HSE06 gives the zirconium self-interstitial in baddeleyite (ZrO2) (charge -1, spin 1/2, about C1 symmetry, nucleus: Zr with 7 O at 2.04 to 2.34 Å, 4.19 Å from the atom with the most spin) (remark: hardly checked against measurements for such a metal; the orbital term is left out, and may be large; the isotropic part lacks core polarization) an axial ⁹¹Zr hyperfine coupling b (A∥ = a + 2b) of 1.65 MHz.